{"formula": "Co24Fe7Mg", "sg": "Pm-3m", "xc": "r²SCAN", "volume [Å³ per atom]": 11.2}
{"formula": "TaNa4N3", "sg": "Ibca", "xc": "HSE06", "calculated band gap [eV]": 2.65}
{"formula": "Sc3CsTe4", "sg": "P63/mmc", "xc": "r²SCAN", "formation energy [eV per atom]": -1.37}
{"formula": "Zr3SnO7", "sg": "P21/m", "xc": "r²SCAN", "magnetic moment [μB per atom]": 0.00}
{"formula": "Al31TlGe16Te16", "sg": "P2", "xc": "HSEsol", "calculated band gap with spin-orbit coupling [eV]": 1.37, "density [g/cm³]": 4.17, "energy above competing phases [meV/atom]": 11}
{"formula": "Y3Ca2Te6", "sg": "C2/m", "xc": "r2SCAN+rVV10", "magnetic moment [μB per atom]": 0.00}
{"formula": "Sn7Ni2Gd2Ca", "sg": "Cmmm", "xc": "r²SCAN", "formation energy [eV per atom]": -0.48}
{"formula": "Ir5Mn", "sg": "P2/m", "xc": "r²SCAN", "spin polarisation of the current, negative for the minority spin [%]": 0.00, "lowest plasma frequency of any direction [eV]": 3.66, "highest plasma frequency of any direction [eV]": 6.50, "resistivity times mean free path [10⁻¹⁶ Ω m²]": 8.4, "resistivity times mean free path, along the best axis [10⁻¹⁶ Ω m²]": 6.4, "resistivity times mean free path, along the worst axis [10⁻¹⁶ Ω m²]": 15.6}
{"formula": "MgNb3O8", "sg": "Cm", "xc": "HSE06", "calculated least direct gap [eV]": 0.81}
{"formula": "MgAg2SiSe3S", "sg": "Cm", "case": "neutral S monovacancy", "xc": "r²SCAN", "change of the net moment by a vacancy [μB]": 0.00}
{"formula": "Al4W11", "sg": "P-1", "case": "(021) slab", "xc": "r²SCAN", "surface energy [J/m²]": 2.95}
{"formula": "rhombohedral Ir3Te8", "xc": "PBEsol", "density [g/cm³]": 10.08, "energy above competing phases [meV/atom]": -18, "states at Fermi level [per eV per atom]": 0.33}
{"formula": "SnAu4", "sg": "C2/m", "xc": "r2SCAN+rVV10", "shear modulus [GPa]": 13, "Young's modulus [GPa]": 37}
{"formula": "NdSeCl", "sg": "P21/c", "xc": "HSE06", "remark": "4f levels left out", "calculated band gap [eV]": 3.14}
{"formula": "WNbB2", "sg": "Amm2", "xc": "r²SCAN", "magnetic moment [μB per atom]": 0.00}
{"formula": "TcMo2CsS3", "sg": "P21/m", "xc": "r²SCAN", "magnetic moment [μB per atom]": 0.00}